Within HISS, zirconium monosulfide (P4/nmm) is found to have a density of states within about 0.4 eV of the Fermi level of 0.463 states/eV per atom.
Germanium incorporated on the silicon sublattice in ScZr4TiSi4 (P4/m) (substituted fraction x = 1/16) was studied in r2SCAN meta-GGA, where its density of states within about 0.4 eV of the Fermi level equals 0.786 states/eV per atom.
Within BEEF-vdW, a neutral zirconium interstitial in Zr3PdNiCuAl3 (P-6) (27-atom simulation cell) is found to have a density of states within about 0.4 eV of the Fermi level of 0.635 states/eV per atom.
Within r²SCAN+SOC, SrRh4P3 (P4/mmm) is found to have a density of states within about 0.4 eV of the Fermi level of 0.355 states/eV per atom.
A neutral Te-on-Sb antisite in Y2SbTe (R-3m) (28-atom cell) was studied in r2SCAN meta-GGA, where its density of states within about 0.4 eV of the Fermi level equals 0.398 states/eV per atom.
Ba6ZnIn3Ge4 (C2) was studied in SOGGA, where its density of states within about 0.4 eV of the Fermi level equals 0.581 states/eV per atom.
Ta2NbC3 (P-3m1) was studied in r2SCAN meta-GGA, where its density of states within about 0.4 eV of the Fermi level equals 0.300 states/eV per atom.
A neutral Y vacancy in YAlSi (I41md) (30-atom cell) was studied in GGA-PBEsol, where its density of states within about 0.4 eV of the Fermi level equals 0.291 states/eV per atom.
Mn substituting for Au in NbAu2 (P6/mmm) (1 in 18) was studied in HSE06 hybrid DFT, where its density of states within about 0.4 eV of the Fermi level equals 0.306 states/eV per atom, its spin polarisation near the Fermi level equals -20.52 % and its largest spin moment on one atom equals 4.322 μB.
Ti5V3Cr16 (P-43m) was studied in GGA-PBEsol, where its density of states within about 0.4 eV of the Fermi level equals 0.779 states/eV per atom and its energy of mixing from TiCr2 and VCr2 in the Fd-3m structure equals -12.03 meV/atom.
Ti4Ta4C7N (Fdd2) (dopants on mutually distant sites) was studied in GGA-PBEsol, where its density of states within about 0.4 eV of the Fermi level equals 0.296 states/eV per atom.
NbAu (Cmme) was studied in HSE06 hybrid DFT, where its density of states within about 0.4 eV of the Fermi level equals 0.517 states/eV per atom.